At the r2SCAN, of the electrons alone, at long wavelengths level, orthorhombic CdTl2Te2 (Cmc21, orthorhombic) shows a birefringence of 0.188 and a refraction index of 3.270.

At the HSE06, of the electrons alone, at long wavelengths level, LiRaF3 (P63/mmc) shows a birefringence of 0.009 and a refraction index of 1.570.

At the r2SCAN, of the electrons alone, at long wavelengths level, CdSn4Te5 (P3m1) shows a birefringence of 0.677 and a refraction index of 4.838.

According to r2SCAN, of the electrons alone, at long wavelengths, orthorhombic NbRb3Te4 (Pnma, orthorhombic) has a birefringence of 0.091 and a refraction index of 2.230.